Calculated properties

Formula	Symmetry	Case	Functional	Remark	Result
Pt (platinum)	Fm3̄m, #225	O–vacancy complex, O in 3-fold Pt coordination	r2SCAN	not checked against measurements; run without spin, though r2SCAN would give the crystal moments	interstitial O–vacancy binding energy without zero-point correction (positive = attractive) 0.99 eV; E_bind(O_i–vacancy) incl. ZPE (attraction positive) 1.00 eV
CuAl₂ (copper dialuminide)	I4/mcm, #140	bound O–vacancy pair, with the vacancy on the Cu site,, O in 4-fold Al coordination	RPBE on rescaled r2SCAN geometries	not checked against measurements	interstitial O–vacancy binding energy without zero-point correction (positive = attractive) 0.10 eV; O–vacancy binding energy (relative to interstitial O, positive for attraction, with r2SCAN ZPE correction) 0.10 eV
WC (tungsten carbide)	P6̄m2, #187	bound O–vacancy pair, with the vacancy on the C site,, O coordinated by 6 W and 8 C	PBEsol on rescaled r2SCAN geometries	not checked against measurements	interstitial O–vacancy binding energy without zero-point correction (positive = attractive) 6.62 eV; O–vacancy binding energy (relative to interstitial O, positive for attraction, with r2SCAN ZPE correction) 6.68 eV
Co	Fm-3m	O trapped at a vacancy, ferromagnetic, O next to 5 Co	PBEsol on rescaled RPBE geometries	not checked against measurements	interstitial O–vacancy binding energy without zero-point correction (positive = attractive) 1.05 eV; ZPE-corrected binding energy E_b between interstitial O and the vacancy (RPBE ZPE, positive when binding is favourable) 1.05 eV